Q: What does HSE06 give for W on In's site next to a vacancy of Ga in InGaZnO4 (space group P2/m) (Ga and Zn ordered in rows, charge +2, spin 1, on the In site with 6 O at a mean 2.19 Å, about C1 symmetry, nucleus: O with 2 Zn at 1.96 to 1.97 Å and 1 Ga at 2.16 Å, with the most spin)?
A: The net p spin on the atom (in its PAW sphere) is 0.699 electrons.

Q: What does HSE06 give for the vacancy-oxygen pair (V_{N}–O_{N}) in β-Si3N4 (space group #176) (charge -1, spin 1/2, on the N site with 3 Si at a mean 1.73 Å and the N site with 3 Si at a mean 1.74 Å, about Cs symmetry, nucleus: N with 3 Si at 1.72 to 1.78 Å, 3.28 Å from the atom with the most spin, mean of 2 alike)?
A: The net p spin on the atom (in its PAW sphere) is 0.011 electrons.

Q: What does HSE06 give for an oxygen vacancy in HfZrO4 (space group #7) (polar orthorhombic phase, Hf and Zr in alternate (001) planes, charge +1, spin 1/2, on the O site with 1 Hf and 2 Zr at a mean 2.11 Å, about C1 symmetry, nucleus: O with 2 Zr at 2.11 to 2.36 Å and 2 Hf at 2.18 to 2.19 Å, 4.5 Å from the atom with the most spin)?
A: The net p spin on the atom (in its PAW sphere) is 0.015 electrons.

Task: estimate the HSE06 result for the carbon-carbon pair (C_{O}–C_{O}) in baddeleyite-type HfO2 (charge +1, spin 1/2, on the O site with 3 Hf at a mean 2.08 Å and the O site with 3 Hf at a mean 2.08 Å, about C1 symmetry, nucleus: O with 4 Hf at 2.13 to 2.30 Å, 2.73 Å from the atom with the most spin).
Answer: net p spin on the atom (in its PAW sphere) 0.008 electrons

Q: What does HSE06 give for the nitrogen-arsenic pair (N_{O}–As_{Si}) in α-quartz SiO2 (space group #154) (charge -1, spin 1/2, about C1 symmetry, nucleus: O with 1 Si at 1.60 Å and 1 As at 1.86 Å, 1.86 Å from the atom with the most spin) (remark: this charge is never the stable one)?
A: The net p spin on the atom (in its PAW sphere) is 0.164 electrons.

Task: estimate the HSE06 result for interstitial C in wurtzite AlN (space group P63mc) (charge +1, spin 1/2, about Cs symmetry, nucleus: N with 4 Al at 1.85 to 1.91 Å, 3.68 Å from the atom with the most spin, mean of 2 alike).
Answer: net p spin on the atom (in its PAW sphere) 0.009 electrons

Task: estimate the HSE06 result for an oxygen vacancy in bixbyite Y2O3 (charge +1, spin 1/2, about C1 symmetry, nucleus: O with 4 Y at 2.17 to 2.35 Å, 6.23 Å from the atom with the most spin).
Answer: net p spin on the atom (in its PAW sphere) 0.006 electrons

Q: What does HSE06 give for the nitrogen-arsenic pair (N_{i}–As_{Si}) in diamond cubic Si (space group #227) (charge +1, spin 1/2, about C1 symmetry, nucleus: N with 3 Si at 1.74 to 1.79 Å, part of the defect, 1.74 Å from the atom with the most spin) (remark: this charge is never the stable one)?
A: The net p spin on the atom (in its PAW sphere) is 0.010 electrons.